First-principles data

We ran r2SCAN meta-GGA on the (1 0 0) surface plane of Mg2CdZn2Se5 [Imm2] (6.2 Å film) and found that its electron affinity is 3.4 eV. When Zr2ZnN [Cmcm] is calculated with GGA-PBEsol, the formation energy is -1.1 eV per atom. When double perovskite LiLa2SbO6 is calculated with WC, the calculated widest gap near the Fermi level is 4.117 eV and the calculated gap between filled and empty levels is 4.117 eV. We ran r2SCAN+rVV10 on a free-standing 2D crystal of CoCl3 [P-31m] (1 layer) and found that its electron affinity is 5.4 eV. When RbCl2F [Cm] is calculated with GAM, the mean electronic relative permittivity is 2.331 and the long-wavelength refractive index (mean over directions) is 1.527. When a free-standing 2D crystal of RhSbS3 [P21/m] (1 layer) is calculated with r2SCAN+D3(BJ)+SOC, the electron affinity is 4.7 eV. When a (111)-oriented film of MoO2 (about 8 Å thick) is calculated with GGA-PBEsol, the lattice constant a is 3.463 Å, the mean distance to the nearest neighbour is 2.095 Å and the height between the outermost atoms is 7.048 Å. When Pt substituting for Fe in L12 FePd3 [Pm-3m] (1 in 8) is calculated with DFT-LDA (remark: doubtful: it includes the strain energy of another functional's geometry), the substitution energy is -0.1 eV.